compound  space group  system  method  remark  result
hydroxylated α-Al2O3(0001), with 15.3 bridging OH per nm², after adsorbing 4.4 HCl per nm²  -  reaction HCl(g) → HCl(surface, split or whole), 1.37 nm² cell  HSE06//r2SCAN+rVV10  not checked against measurements  mean reaction energy (from zero up to this coverage) -0.47 eV; mean reaction energy (from 2.9 per nm² up to this coverage) -0.32 eV
HF_ads → F_ads + H_ads on the (110) surface of molybdenum  -  -  rev-vdW-DF2  not checked against measurements  reaction energy (each species adsorbed separately) -1.68 eV
reaction 9/2 Mo3Si(s) + Mo(CO)6(g) → 1/2 Mo5Si3(s) + 6 Mo2C(s) + 3 SiO2(s)  -  -  RPBE//rev-vdW-DF2  this method missed its lab check, putting depositions too far uphill  electronic reaction energy -11.70 eV; reaction free energy with each gas at 1 bar (200 °C) -9.94 eV; reaction free energy with each gas at 1 bar (300 °C) -9.56 eV; reaction free energy with each gas at 1 bar (400 °C) -9.18 eV
α-cristobalite SiO2(101) terminated by 4.9 non-geminal single silanol groups per nm²  -  reaction O-Mg(C5H5)* + NH3 → O-Mg(NH2)* + CpH (co-reactant's ligand exchange; following O-H* + MgCp2 → O-Mg(C5H5)* + CpH; the grafted Mg is bonded to one O and one OH of the surface), 1.63 nm² supercell  rev-vdW-DF2//r2SCAN+rVV10  r2SCAN+rVV10 missed its lab check on barriers; other bonds change too  reverse barrier (from the adsorbed products) 1.42 eV
an isolated pair of neutral B and Se atoms  -  lowest electronic state found, head-on collision, by centre-of-mass energy  scalar-relativistic r2SCAN  not checked against measurements  distance of closest approach (at 1 eV) 1.319 Å; distance of closest approach (at 3 eV) 1.276 Å; distance of closest approach (at 10 eV) 1.170 Å; distance of closest approach (at 30 eV) 1.004 Å; distance of closest approach (at 100 eV) 0.755 Å; distance of closest approach (at 300 eV) 0.540 Å
titanium monosilicide (TiSi)  Pnma  C hopping between interstitial positions, CH4/H2 atmosphere with 1 bar of each gas, along the fastest direction [010], extrapolated from the dilute regime assuming no compound forms  r2SCAN + harmonic transition-state theory  not checked against measurements; reaching this path from the most stable site may cost more  log10 of the permeability in atoms/(m s) (100 °C) -28.1; log10 of the permeability in atoms/(m s) (400 °C) -3.4; log10 of the permeability in atoms/(m s) (800 °C) 8.4
amorphous In-Ga-Zn oxide (In:Ga:Zn = 1:3:2)  -  O atom (bonded to 1 Ga and 3 Zn; 1.96 Å from the defect) at an O vacancy holding one H (charge -1; as H on metal; the missing O was bonded to 1 In, 1 Ga and 2 Zn; nearest metals Ga at 1.5 Å, Zn at 1.9 Å, Zn at 2.6 Å, In at 2.7 Å and Ga at 3.6 Å)  HSE06 on r2SCAN geometries  such values missed their lab check; a learned potential made the glass; it may ionize in a larger cell; metals trap two of the electrons, and in HSE06 such forms are almost never as stable as charge +1  quadrupole coupling C_Q of ¹⁷O 3.29 MHz
the gas-phase dissociation Hf(NMe2)3 → Hf(NMe2)2 + NMe2  -  -  r2SCAN-D4//ωB97X-D3(BJ)  not checked against measurements  bond dissociation energy at 0 K 3.92 eV
wurtzite AlN co-doped with Zn (8.33% of cation sites) and Si (8.33% of cation sites)  -  (0001) epitaxial film, +2% biaxial strain, alloy modeled by one Al40Zn4Si4N48 SQS, polarization reversal of 48 formula units along the lowest path found without constraints  r2SCAN+rVV10  not checked against measurements  switching barrier 82.2 meV per formula unit
clean (001)-oriented C54 TiSi2 surface  -  F atom (in C4F3; bonded to C; one of 3 alike) of reacted hexafluorobutadiene (split into C4F3 (on Si and Ti) and 3 × F (on Ti)), adsorbed at an areal density of 0.64/nm²  r2SCAN ΔSCF on r2SCAN+rVV10 geometries  its lab check passed, but had no case like this; the thin slab distorts; the surface is metastable, as it has a lower form; other products may be lower  core-level F 1s binding energy (from the Fermi level, calibrated to one measured line) 686.15 eV
diamond-cubic Ge  Fd-3m  As on Ge's site next to P on Ge's site, in its lowest form at each charge  DD-r2SCAN  -  relaxation volume (charge 0) 1.4 Å³; slope of the formation energy with tensile biaxial strain in the (001) plane (charge 0) -8 meV/%; slope of the formation energy with tensile strain under uniaxial stress along [110] (charge 0, minimum over orientations) -38 meV/%; slope of the formation energy with tensile strain under uniaxial stress along [110] (charge 0, maximum over orientations) 30 meV/%
full-Heusler Ni2SnZr  -  structure optimized with r2SCAN  HSE06 hybrid DFT  -  product ρλ of resistivity and mean free path (constant mean free path) 15.7 ×10⁻¹⁶ Ω m²
aqueous wet-etch step in which H3PO4 breaks the Si-Cl bond of Si(SiH3)3-Cl (a cluster model for silicon previously etched with a halogen)  -  with 3 extra explicit water molecules and 1 M etchant, via an associative route  LC-ωPBE-D3(BJ)/SMD//B3LYP-D4  this method missed its lab check; the change with temperature is unreliable; rough, as its top isn't a saddle  log10 of the Eyring rate per bond in s⁻¹ (80 °C, 1 mol/L of etchant) 0.4; log10 of the Eyring rate per bond in s⁻¹ (160 °C, 1 mol/L of etchant) 0.9
β-Si3N4(0001) with 6.0 NH2 and 6.0 NH per nm²  -  band of the N-H stretch of hydrogen-bonded NH2 bonded to Hf and Si (one mode per cell) at the reacting site after the step N-H* + Hf(OMe)4 → N-Hf(OMe)3* + MeOH, 1.5 nm² cell  rev-vdW-DF2  not checked against measurements; the product may have lower forms  infrared intensity (per cell, field normal to the surface) 29 km/mol
silicon (001) (clean, 2x1 reconstruction)  -  band of the antisymmetric C-H stretch of CH3 bonded to Si (2 modes per cell) at the reacting site after the step SiH3CH3(g) → SiH2CH3* + H* (at the two atoms of one dimer (bare Si and bare Ge)), 2.4 nm² surface cell  r2SCAN+rVV10  the product may have lower forms  harmonic wavenumber (intensity-weighted mean) 3098 cm-1; anharmonic wavenumber (Morse estimate) 2971 cm-1; harmonic wavenumber with D in place of H 2292 cm-1
RuAl(110) with 1.0 Cl per nm² on its terrace  -  etch step *AlCl2 + *Cl → AlCl3(g) (the Al is an adatom, and takes Cl from the terrace), 1.00 nm² cell  transition-state theory on rev-vdW-DF2//r2SCAN+rVV10  not checked against measurements; its electronic state is in doubt; r2SCAN+rVV10's magnetism here may be an artefact; the products lie above the transition state  log10 of the rate constant of crossing the barrier in s⁻¹ (25 °C) 8.5; log10 of the rate constant of crossing the barrier in s⁻¹ (250 °C) 10.3; log10 of the rate constant of crossing the barrier in s⁻¹ (600 °C) 11.3
amorphous HfO2 with 6.7 OH per nm²  -  etch step *Hf + *OH + HCl(g) + H2O(g) → *Hf-Cl + H2O(g) + H2O(g) (HCl turning OH into H2O, with H2O as the proton's relay), 1.19 nm² cell  rev-vdW-DF2//r2SCAN+rVV10  not checked against measurements; one patch of a glass that a learned potential made  co-adsorption energy of both molecules before reaction (negative if bound) -1.08 eV; reaction energy (from the separated reactants to the separated products) -0.51 eV; reaction energy (from the separated reactants to the separated products, at the best site found) -0.64 eV; reaction energy (from the separated reactants to the adsorbed products, before desorption) -1.63 eV; desorption energy of both gaseous products 1.12 eV
amorphous InGaZnO4  -  In atom (bonded to 5 O and 1 H; to 6 O without the defect; 2.22 Å from the defect) at an O vacancy holding two H (charge +2; as one H on metal and a hydroxyl; the missing O was bonded to 3 In and 1 Ga; nearest metals In at 2.1 Å, In at 2.2 Å, Ga at 2.3 Å, In at 2.4 Å and Ga at 3.4 Å)  r2SCAN meta-GGA  such values missed their lab check, which had only other elements; a learned potential made the glass  quadrupole coupling C_Q of ¹¹⁵In 171 MHz; field-gradient asymmetry η 0.63
free-standing (001) slab of monoclinic (P21/c) Hf0.5Zr0.5O2 with 8 cation layers  -  Hf planes alternating with Zr planes, H2O coverage: 2 per 27 Å² cell on each face  r2SCAN+rVV10  not checked against measurements; sensitive to the arrangement of H  effective coordination number in cation layer 1 (counted from the face with the higher vacuum level) 6.6; effective coordination number in cation layer 2 (counted from the face with the higher vacuum level) 6.7; effective coordination number in cation layer 3 (counted from the face with the higher vacuum level) 6.7; effective coordination number in cation layer 4 (counted from the face with the higher vacuum level) 6.7; effective coordination number in cation layer 5 (counted from the face with the higher vacuum level) 6.7; effective coordination number in cation layer 6 (counted from the face with the higher vacuum level) 6.7
tetragonal (P42/nmc) Hf0.5Zr0.5O2 with Al on 12.5% of the cation sites and compensating vacancies on 3.12% of the O sites  -  stress-free, one quasi-random Hf14Zr14Al4O62 cell  r2SCAN+rVV10  the tetragonal cell is distorted, and is tetragonal only on average  effective coordination number of Al 4.3; mean bond length of Al 1.828 Å; effective coordination number of Hf 6.5; mean bond length of Hf 2.123 Å; effective coordination number of Zr 6.8; mean bond length of Zr 2.149 Å
one Ta atom on a free-standing octahedral (1T) SnS2 monolayer missing one S atom from its upper face  -  at the first-order saddle point of the penetration path  r2SCAN+rVV10  -  deformation energy of the sheet 4.52 eV
the aqueous equilibrium [GaCl(H2O)5]²⁺ + Cl⁻ ⇌ [GaCl2(H2O)4]⁺ + H2O  -  -  PBE0-D3(BJ)/SMD//B3LYP-D4 with 12 explicit outer waters  the same calculation in ωB97M-V/SMD missed its lab check; the method's mean absolute error on like measurements is 2.2 log units  log10 of the binding constant at 25 °C -0.3
gallium nitride (GaN)  P63mc  1/3[-12-10](10-10) slip, interplanar spacing at the slip plane 1.86 Å, 3% tensile strain normal to the slip plane, work against the constant normal stress included  LDA on r2SCAN geometries  not checked against measurements  unstable stacking fault energy (relaxed only along the normal) 2329 mJ/m²
HF* + O* → OH* + F* on the silicon-terminated (112) surface of tetragonal WSi2  -  -  harmonic transition-state theory on RPBE//rev-vdW-DF2  the saddle is mainly another motion than the bond's breaking  log10 of the backward rate constant in s⁻¹ (300 °C, per site at unit coverages) -4.2
the reaction CoCl* → Co* + Cl* on Co(0001)  -  -  r2SCAN+rVV10//rev-vdW-DF2  the same calculation in rev-vdW-DF2 missed its lab check; the saddle has no imaginary mode on a rigid slab  activation barrier from the adsorbed reactant 0.06 eV
a-In–Ga–Zn–O with cation ratio In:Ga:Zn = 1:3:6  -  In atom (neighbours O at 2.14, 2.17, 2.17, 2.17, 2.23 and 2.27 Å; nearest metal Zn at 3.01 Å; 7.01 Å from the defect) at an O vacancy (charge +1; the missing O was bonded to 1 In, 1 Ga and 1 Zn; nearest metals In at 2.1 Å, Ga at 2.2 Å, Zn at 2.4 Å, Zn at 3.2 Å and Ga at 3.2 Å)  HSE06 on r2SCAN geometries  a learned potential made the glass; it may ionize in a larger cell; this form is never the stable one in HSE06  net s spin on the atom (in its PAW sphere) 0.002 electrons; net p spin on the atom (in its PAW sphere) 0.000 electrons; net d spin on the atom (in its PAW sphere) 0.000 electrons
a-In–Ga–Zn–O with cation ratio In:Ga:Zn = 2:1:1  -  O atom (bonded to 1 Ga and 2 Zn; 3.35 Å from the defect) at an O vacancy (charge 0; the missing O was bonded to 3 In and 1 Zn; nearest metals Zn at 1.7 Å, In at 1.8 Å, In at 2.2 Å, In at 2.6 Å and Zn at 3.5 Å)  HSE06 on r2SCAN geometries  such values missed their lab check; a learned potential made the glass; the sign means little, as η is near 1  quadrupole coupling C_Q of ¹⁷O 4.00 MHz
initially unpassivated copper (110) surface with nitrogen adsorbed to an areal density of 5.6 atoms/nm²  -  reaction N(g) → N(surface), 0.72 nm² supercell  r2SCAN+rVV10  this method missed its lab check; a rebuilt layer, which a real surface needn't reach  mean reaction energy (from zero up to this coverage) -4.40 eV
SiH3N(CH3)2* dissociation to SiH2N(CH3)2* and H* on the Ni/Si-terminated NiSi(111) surface with 2.6 preadsorbed Si atoms per nm²  -  supercell area of 1.16 nm²  RPBE//rev-vdW-DF2  the saddle is mainly another motion than the bond's breaking; the reactant is unbound in this method, so this means little  activation barrier from the adsorbed reactant 0.53 eV
dissociative ionization of gas-phase WF6 by electron impact to give WF5⁺ + F + 2e⁻  -  -  ωB97M-V//ωB97X-D3(BJ)  not checked against measurements  thermochemical threshold energy at 0 K 14.09 eV
α-AlF3(01-12) with one extra AlF3 formula unit  -  reaction Al(SCH3)2* + F* + CH3SH(g) → Al(SCH3)3* + HF(g) at the added Al atom (originally bonded to 5 F), 1.92 nm² supercell  r2SCAN+rVV10  not checked against measurements  reaction energy of the ligand's uptake 0.89 eV
surface-bound TaF3 on aluminum-terminated Al3Ta(110)  -  -  optB88-vdW//rev-vdW-DF2  the same calculation in rev-vdW-DF2 missed its lab check  adsorption energy (negative if bound) -3.38 eV; formation energy (against Ta(s), HF(g) and H2(g)) -4.35 eV